Task: estimate the r2SCAN+rVV10 result for the reaction Si-O + H2S → Si-SH + H-O of one molecule with one Si-O bond in p-OSG (SiCOH) with 2 CH3 per 3 Si (cell composition Si27C18O45H54) (at one 1.63 Å bond picked as typical, with the attacked Si bonded to 3 O and 1 C, and the leaving O to 2 Si at an angle of 143° to the bond, at the transition state) (remark: the glass is a bond-switching model).
Answer: Si–O distance for the scissile bond (attacked to departing atom) 2.09 Å, r(Si_attacked–S_molecule) 2.35 Å, S–H distance (S from the molecule, H the transferred atom) 2.08 Å and distance between the leaving-group oxygen and the transferring hydrogen 1.00 Å